Computed values

According to r2SCANh, C7H5NO5 in P-1 (under biaxial strain of +1.5% in the (001) plane) has a theoretical band gap E_g of 3.50 eV.

At the DFT-PBEsol level, WCr2PtN in P4/mmm shows a theoretical band gap E_g of 0.00 eV.

At the DD-PBE0 level, As2OS2 in C2/m shows a theoretical band gap E_g of 2.02 eV.

According to HSE12, YbPdAs in P-62m (at 6 GPa) (remark: 4f levels left out) has a theoretical band gap E_g of 0.00 eV.